First-principles data

Calculations on hexagonal BaGaSi in P$\bar{6}$m2, #187 with PBEsol yield a volume of 26 Å^3/atom.

Calculations on TaNbGe in I4mm with r2SCAN+SOC yield a formation energy from the elements of -0.2 eV per atom.